Sr$_2$ZnRuO$_5$ (Cmc2$_1$, orthorhombic) / r2SCAN meta-GGA / shear modulus 50.7 GPa / Young's modulus 129 GPa / Poisson ratio 0.27 / density 5.94 g/cm³ / hydrostatic bulk modulus 91.8 GPa / universal anisotropy index 1.1
C$_{13}$H$_{14}$Cl$_2$CoN$_2$ (P2$_1$/m, monoclinic) / r2SCAN+rVV10 / shear modulus 3.2 GPa / Young's modulus 8.8 GPa / Poisson ratio 0.38 / density 1.66 g/cm³ / hydrostatic bulk modulus 11.9 GPa / universal anisotropy index 3.7
Ba$_2$PdIn$_2$ (C2/m, monoclinic) / r2SCAN meta-GGA / shear modulus 11.2 GPa / Young's modulus 30.0 GPa / Poisson ratio 0.34 / density 6.10 g/cm³ / hydrostatic bulk modulus 30.3 GPa / universal anisotropy index 1.1
Ag2Al13 (P-1) / r2SCAN meta-GGA / shear modulus 35.5 GPa / Young's modulus 94.7 GPa / Poisson ratio 0.33 / density 3.87 g/cm³ / hydrostatic bulk modulus 93.8 GPa / universal anisotropy index 0.05
HfTiIn2 (P4/mmm) / r2SCAN meta-GGA / shear modulus 58.1 GPa / Young's modulus 146 GPa / Poisson ratio 0.25 / density 9.30 g/cm³ / hydrostatic bulk modulus 98.7 GPa / universal anisotropy index 0.62
Cs$_2$PtC$_2$ (P$\bar{3}$m1, trigonal) / r2SCAN meta-GGA / shear modulus 15.5 GPa / Young's modulus 40.9 GPa / Poisson ratio 0.32 / density 5.51 g/cm³ / hydrostatic bulk modulus 26.8 GPa / universal anisotropy index 16
Hf$_2$Pd$_3$Zn$_2$ (C2/m, monoclinic) / r2SCAN meta-GGA / shear modulus 45.4 GPa / Young's modulus 122 GPa / Poisson ratio 0.35 / density 11.4 g/cm³ / hydrostatic bulk modulus 130 GPa / universal anisotropy index 1.0
BaSr$_3$Zn (Pm$\bar{3}$m, cubic) / r2SCAN meta-GGA / shear modulus 10.0 GPa / Young's modulus 24.4 GPa / Poisson ratio 0.22 / density 3.00 g/cm³ / hydrostatic bulk modulus 14.7 GPa / universal anisotropy index 0.28